First-principles data

Y-doped tetragonal (P42/nmc) Hf0.5Zr0.5O2 with Y on 12.5% of cation sites and compensating vacancies on 3.12% of O sites, clamped to the polar phase's (001) plane at 0% biaxial strain, in its own lowest orientation, one quasi-random Hf14Zr14Y4O62 cell by r²SCAN+rVV10 (remark: not checked against measurements; the tetragonal cell is distorted, and is tetragonal only on average) => computed bandgap (counting any defect levels) 4.42 eV
Y-doped tetragonal (P42/nmc) ZrO2 with Y on 18.8% of cation sites and compensating vacancies on 4.69% of O sites, stress-free, one quasi-random Zr26Y6O61 cell by hybrid DFT (HSE06) (remark: not checked against measurements; the tetragonal cell is distorted, and is tetragonal only on average; nearer to cubic than to tetragonal) => computed bandgap (counting any defect levels) 5.47 eV
planar-constrained hexagonal h-GaN with 16.7% of the cations replaced by Be and 16.7% by Sn, stress-free, one quasi-random Ga32Be8Sn8N48 cell by r²SCAN+rVV10 (remark: the same calculation in HSE06 missed its lab check) => computed bandgap (counting any defect levels) 0.77 eV
polar orthorhombic (Pca21) HfO2 with Gd on 6.25% of the cation sites and Nb on 6.25% of the cation sites, stress-free, one quasi-random Hf28Gd2Nb2O64 cell by r²SCAN+rVV10 (remark: not checked against measurements; 4f levels left out) => computed bandgap (counting any defect levels) 3.54 eV
polar Pca2₁ phase of HfO2 with 3.12 cat.% Sr and compensating vacancies on 1.56% of O sites, (001) film at +3% biaxial strain, one quasi-random Hf31SrO63 cell by DFT (LDA) (remark: not checked against measurements) => computed bandgap (counting any defect levels) 3.41 eV
180° ferroelectric domain wall on (110) in tetragonal BaTiO3, at -1.5% biaxial strain across the polar axis by HSE06 on r²SCAN+rVV10 geometries (remark: not checked against measurements) => computed bandgap (of a single domain, on the supercell's k-mesh) 3.42 eV, computed bandgap (with the walls, on the supercell's k-mesh) 3.40 eV, ΔEv (relative to single domain) 0.00 eV, ΔE_CBM (vs. single domain) -0.01 eV
scandium-doped wurtzite GaN (58.3% of cation sites), stress-free, one quasi-random Sc28Ga20N48 cell, uniform polarization reversal through the layered hexagonal structure by HSE06 on r²SCAN+rVV10 geometries => computed bandgap (at the transition state) 2.48 eV
polar Pca2₁ phase of ZrO2 with 3.12 cat.% Co and compensating vacancies on 1.56% of O sites, stress-free, one quasi-random Zr31CoO63 cell by DFT (r2SCAN) (remark: not checked against measurements) => computed bandgap (counting any defect levels) 2.15 eV
polar orthorhombic (Pca21) HfO2 with Mo on 12.5% of the cation sites and compensating vacancies on 6.25% of the cation sites, stress-free, one quasi-random Hf26Mo4O64 cell by HSE06 on r²SCAN+rVV10 geometries (remark: not checked against measurements) => computed bandgap (counting any defect levels) 3.48 eV
vacancy-compensated Hf-doped Al0.67Sc0.33N in the layered hexagonal phase, kept flat, with 6.25% Hf and 2.08% vacancies per cation site, stress-free, one quasi-random Al28Sc16Hf3N48 cell by DFT (LDA) (remark: the same calculation in HSE06 missed its lab check) => computed bandgap (counting any defect levels) 1.37 eV
antipolar orthorhombic (Pbca) Hf0.5Zr0.5O2 with Al on 6.25% of the cation sites and Ta on 6.25% of the cation sites, stress-free, one quasi-random Hf14Zr14Al2Ta2O64 cell by HSE06 on r²SCAN+rVV10 geometries (remark: not checked against measurements) => computed bandgap (counting any defect levels) 5.27 eV
HfO2:Er (6.25 cat%) in the monoclinic P21/c phase with compensating V_O on 1.56% of sites, clamped to the polar phase's (001) plane at 0% biaxial strain, in its own lowest orientation, one quasi-random Hf30Er2O63 cell by DFT (PBEsol) (remark: not checked against measurements; 4f levels left out) => computed bandgap (counting any defect levels) 3.80 eV
Ti-site-substituted SrTiO3 in the perovskite structure (6 Sn per 8 f.u.), one quasi-random cell, stress-free, space group P21 by HSE06 on r²SCAN+rVV10 geometries (remark: not checked against measurements) => computed bandgap 4.32 eV
zinc blende GaN with Yb on 16.7% of the cation sites, stress-free, one quasi-random Ga40Yb8N48 cell by DFT (r2SCAN) (remark: the same calculation in HSE06 missed its lab check; 4f levels left out) => computed bandgap (counting any defect levels) 2.32 eV
a parallel bilayer of MoS2 in AbA BcB stacking, at +4% biaxial strain, sites lettered from the bottom, anions in capitals by HSE06 on r²SCAN+rVV10 geometries (remark: not checked against measurements) => computed bandgap 0.80 eV
Ge-substituted Hf0.5Zr0.5O2 (monoclinic, P21/c) with a Ge cation fraction of 6.25%, stress-free, one quasi-random Hf15Zr15Ge2O64 cell by DFT (PBEsol) (remark: not checked against measurements) => computed bandgap (counting any defect levels) 3.46 eV
polar Pca2₁ phase of Hf0.5Zr0.5O2 with 6.25 cat.% Gd and compensating vacancies on 1.56% of O sites, (111) film at 0% biaxial strain, one quasi-random Hf15Zr15Gd2O63 cell, uniform polarization reversal through the tetragonal structure by HSE06 on r²SCAN+rVV10 geometries (remark: 4f levels left out) => computed bandgap (at the transition state) 5.24 eV
(Sc, H) co-doped rutile TiO2 (1 Ti-site Sc and 1 interstitial H in 8 f.u.), lowest arrangement found, stress-free, space group P1 by HSE06 on r²SCAN+rVV10 geometries (remark: not checked against measurements) => computed bandgap 3.71 eV
rock-salt MgO with 2 Be for Mg in 16 formula units, one quasi-random cell, (001) film at -2% biaxial strain, space group P1 by HSE06 on r²SCAN+rVV10 geometries (remark: not checked against measurements) => computed bandgap 6.71 eV
anatase-type TiO2 with 4 substitutional Ta and 1 vacancy, all on the Ti sublattice, per 16-formula-unit cell, lowest arrangement found, stress-free, space group P-4m2 by DD-PBE0 on r²SCAN+rVV10 geometries (remark: not checked against measurements) => computed bandgap 3.44 eV
tetragonal (P42/nmc) ZrO2 with Ce on 12.5% of the cation sites, stress-free, one quasi-random Zr28Ce4O64 cell by HSE06 on r²SCAN+rVV10 geometries (remark: not checked against measurements) => computed bandgap (counting any defect levels) 4.13 eV
h-BN-like Zn0.67Mg0.33O with 8.33% Sr substitution on the cation sublattice, layers constrained to be planar, stress-free, one quasi-random Zn28Mg16Sr4O48 cell by HSE06 on r²SCAN+rVV10 geometries (remark: this method missed its lab check) => computed bandgap (counting any defect levels) 3.19 eV
polar Pca2₁ phase of Hf0.5Zr0.5O2 with 6.25 cat.% Sc and compensating vacancies on 1.56% of O sites, (001) film at -3% biaxial strain, one quasi-random Hf15Zr15Sc2O63 cell by HSE06 on r²SCAN+rVV10 geometries (remark: not checked against measurements) => computed bandgap (counting any defect levels) 5.01 eV
h-BN-like AlN with 4.17% Dy substitution on the cation sublattice, layers constrained to be planar, stress-free, one quasi-random Al46Dy2N48 cell by DFT (LDA) (remark: the same calculation in HSE06 missed its lab check; 4f levels left out) => computed bandgap (counting any defect levels) 3.30 eV